First-principles data

SrCuMnGe2 [I-4m2], (100) surface, 4.2 Å film by HSE06 hybrid DFT -> calculated band gap 0.00 eV
K2AuCoO4 [Amm2], (010) surface, 11.1 Å film by HSE06 hybrid DFT -> calculated band gap 3.01 eV
Ba8Pt3Pd2 [C2/m] by HSE06 hybrid DFT -> calculated band gap 0.00 eV
(0 1 0)-oriented Ba3Al4 surface [Immm, orthorhombic], film 12.7 angstroms in thickness by HSE06 hybrid DFT -> calculated band gap 0.00 eV
(1 1 0)-oriented TiAu2Al surface [Fm-3m, cubic], film 9.0 angstroms in thickness by r2SCAN meta-GGA -> calculated band gap 0.00 eV
(1 0 0)-oriented Sc4Ga2O surface [I4/mmm, tetragonal], film 4.2 angstroms in thickness by HSE06 hybrid DFT -> calculated band gap 0.42 eV
Ag4CoIr3Te8 [R-3m, rhombohedral] by HSE06 hybrid DFT -> calculated band gap 0.52 eV
GaBNP [P3m1], (11-20) surface, 6.4 Å film by HSE12s+SOC -> calculated band gap 2.47 eV
RbAlSe2 [Ama2, orthorhombic] by N12-SX -> calculated band gap 3.59 eV
(1 0 0)-oriented SrYAgSe3 surface [P21/m, monoclinic], film 8.0 angstroms in thickness by r2SCAN meta-GGA -> calculated band gap 1.59 eV
PtNi2Si4 [R-3m, rhombohedral] by PBEsol+DMFT -> calculated band gap 0.00 eV
chalcopyrite LiAlTe2 by HISS -> calculated band gap 3.34 eV
MoCrAs4 [Cm, monoclinic] by DFT (PBEsol) -> calculated band gap 0.00 eV
(1 1 0)-oriented Zr3Ti2Zn surface [P4/mmm, tetragonal], film 4.3 angstroms in thickness by HSE06 hybrid DFT -> calculated band gap 0.00 eV
(0 0 1)-oriented trirutile-type NiTa2O6 surface, film 18.0 angstroms in thickness by HSEsol -> calculated band gap 3.79 eV
cubic MoC [Fm-3m] by LAK -> calculated band gap 0.00 eV [experimental value: band gap 0 eV (NaCl type, a metal, no gap)]
SrSc4Zn5 [P4/mmm, tetragonal] by BEEF-vdW -> calculated band gap 0.00 eV
(0001)-oriented NbIr3 surface [P63/mmc, hexagonal], film 8.9 angstroms in thickness by HSE06 hybrid DFT -> calculated band gap 0.00 eV
InAl2GaP3As [Pm] by r2SCAN meta-GGA -> calculated band gap 1.70 eV
(0 0 1)-oriented AuSn5P4 surface [I4/mmm, tetragonal], film 13.8 angstroms in thickness by HSE06 hybrid DFT -> calculated band gap 0.00 eV
(1 0 0)-oriented PtAu3 surface [I4/mmm, tetragonal], film 8.2 angstroms in thickness by HSE06 hybrid DFT -> calculated band gap 0.00 eV
Al2S3 [Cm] by HLE16 -> calculated band gap 3.29 eV [experimental value: Al2S3 (P61): band gap 4.1 eV]
Cs2CaCdI6, (10-10)-oriented slab, thickness ≈ 7 Å, Br substituted for the outermost I by HSE06 hybrid DFT -> calculated band gap 3.87 eV
Zr3Pd2Pt2As4 [Fmm2, orthorhombic] by DFT (PBEsol) -> calculated band gap 0.80 eV